AgMg2GaS4 [#121] / WC / theoretical band gap 1.92 eV
CaAl3 [#225], keeping the CaMg3 lattice / MS-B86bl / theoretical band gap 0.00 eV
V5Pb [#65] / PBEsol+DMFT / theoretical band gap 0.00 eV
Cu2Ge4Sb5As [#8] / HSEsol+SOC / theoretical band gap 0.00 eV